First-principles data

clean Ge(100)-p(2×2) buckled-dimer surface after addition of 0.8 HCl per nm², recoil ejection of GeCl from the surface, kick along the outward normal to the group GeCl as a whole, which has 3 Ge-Ge bonds to the surface and whose Ge lies 2.04 Å below the highest atom, 1.28 nm² cell at 0 K, one trajectory after a recoil of 6.716 eV by r2SCAN molecular dynamics => force pulling the GeCl fragment back toward the surface at 16.19 fs 2.64 eV/Å, force pulling the GeCl fragment back toward the surface at 31.59 fs 3.18 eV/Å, force pulling the GeCl fragment back toward the surface at 51.39 fs 1.88 eV/Å, force pulling the GeCl fragment back toward the surface at 73.39 fs 1.35 eV/Å, force pulling the GeCl fragment back toward the surface at 99.79 fs 1.18 eV/Å, force pulling the GeCl fragment back toward the surface at 128.39 fs 0.99 eV/Å